First-principles data

Within rev-vdW-DF2, NH2NH(ads) on Ru(0001) at a preadsorbed TMM coverage of 2.9 nm⁻² (1.02 nm² cell, tmm: trimethylenemethane) (remark: this method missed its lab check on clean surfaces) is found to have an E_f (vs. NH3(g), H2(g)) of 1.04 eV and a shift in adsorption energy vs. the clean surface (positive if weaker) of 1.00 eV. Within LAK on r2SCAN geometries, an O atom (bonded to 4 In; 2.97 Å from the defect) at interstitial H (charge -1; as a hydroxyl; nearest metals In at 2.5 Å, In at 2.5 Å, Ga at 2.5 Å, Ga at 2.6 Å and In at 2.6 Å) in amorphous In-Ga oxide (In:Ga = 1:2) (remark: such values missed their lab check; a learned potential made the glass; metals trap two of the electrons, and in HSE06 such forms are almost never as stable as charge +1) is found to have a NQCC C_Q for ¹⁷O of -2.86 MHz. One impact of a neutral 25 eV O atom on bare (-111)-oriented monoclinic HfO2 surface (normal incidence, impact parameters 0.80 Å to O (1.2 Å deep) and 1.59 Å to Hf (1.2 Å deep), slab at 0 K, depth measured from the topmost host atom, positive inward) was studied in r2SCAN molecular dynamics (remark: one trajectory, not a mean), where its nearest-neighbor distance of the projectile at t = 19.4 fs equals 1.06 Å, its nearest-neighbor distance of the projectile at t = 23.8 fs equals 1.40 Å, its nearest-neighbor distance of the projectile at t = 40.4 fs equals 1.42 Å, its nearest-neighbor distance of the projectile at t = 70.1 fs equals 1.76 Å, its nearest-neighbor distance of the projectile at t = 105.3 fs equals 2.19 Å and its nearest-neighbor distance of the projectile at t = 218.6 fs equals 1.86 Å. gaseous Ta(CH3N(CH3)NH)I4 was studied in ωB97X-D3(BJ), where its dipole moment equals 7.17 D.